Calculated properties

crystal & symmetry & method & remark & bulk modulus [GPa] & lab value \\
\hline
C$_3$BrN & P2$_1$/m & rVV10 & doubtful: it relaxed to a cell whose proportions differ from the given one's by over 8% & 16 & - \\
BaCdSn & P63mc & WC & - & 40 & - \\
PdAgZnIn & F-43m & hybrid DFT (HSE06) & - & 111 & - \\
Sc$_3$Ni$_2$Ga & P4/mmm & hybrid DFT (HSE06) & - & 102 & - \\
Cu$_2$CdSnS$_2$Te$_2$ & C2 & MACE-MPA-0 (machine-learned potential) & - & 47 & - \\
HfNi$_2$Cu & I4/mmm & MACE-MPA-0 (machine-learned potential) & - & 166 & - \\
HfNiCuSi$_2$ & I$\bar{4}$m2 & SevenNet-0 (machine-learned potential) & - & 156 & - \\
InTaO$_4$ & Cmmm & DFT (r2SCAN) & - & 199 & InTaO4 (wolframite, P2/c): bulk modulus = 179 GPa \\